When K2ZrTe3 (P21/c) is calculated with r2SCAN+rVV10, the E_f is -1.21 eV/atom.